Calculations on a vacancy of In next to interstitial H in InGaZnO4 (space group P2/m) (with its cations ordered, on the In site with 6 O neighbours at a mean 2.19 Å, net spin 1 μB at charge -1 and 0 μB at charge -2) with HSE (remark: such barriers missed their lab check, and real ones can be far lower) yield a ΔEb for electron capture, q = -1 (classical, from potential energy curves along the configuration coordinate) of 0.06 eV.

With HISS, we obtain for W incorporated on the Hf sublattice neighboring a vacancy on the Hf sublattice (W_Hf–V_Hf) in m-hafnium oxide (net spin moment: 2 μB for charge +2, 1 μB for charge +1) (remark: the same atoms are lower as another defect; the pair isn't bound at some charges; from an extrapolated curve; such barriers missed their lab check, and real ones can be far lower) a ΔEb for electron capture, q = +2 (classical, from potential energy curves along the configuration coordinate) of 1.82 eV.